Simulation summary

| compound | system | method | remark | transition-state level, with the zero of energy at the separated reactants [eV] |
|---|---|---|---|---|
| bare TiN(100) slab | reaction [C4H7O]* + Mo(PhEt)2 → [C4H7O]Mo(PhEt)* + PhEt (Mo(PhEt)2 = bis(ethylbenzene)molybdenum) at a full inhibitor layer of butanal (bound by butanal → C4H7O* + ½ H2; 5.6 per nm²), less one molecule per cell,, A = 1.78 nm² per cell | rev-vdW-DF2//r²SCAN+rVV10 | not checked against measurements; from a constrained structure, not a true saddle; the true top may be higher | 0.80 |